Calculated properties

crystal & case & theory & remark & A_iso(¹¹⁵In) [MHz] & ¹¹⁵In anisotropic HF coupling A_aniso (A∥ = A_iso + 2A_aniso) [MHz] \\
\hline
bixbyite indium(III) oxide & Ga-Mo pair (Ga_In–Mo_In), charge +1, spin 1, on the In site with 6 O at a mean 2.18 Å and the In site with 6 O at a mean 2.19 Å, about C1 symmetry, nucleus: In with 6 O at 2.11 to 2.28 Å, 3.38 Å from the atom with the most spin & DD-PBE0 on HSE06 geometries & the isotropic part lacks core polarization & 71.6 & 1.15 \\